DFT results

Within HISS, an oxygen vacancy near the a-Al2O3/β-Ga2O3(-201) interface (1.1 Å into the β-Ga2O3 from interface 1) (remark: one site in one model; the same calculation in HSE06 missed its lab check) is found to have a defect transition energy (+2/0) measured upward from the top of the β-Ga2O3 valence band of 3.12 eV.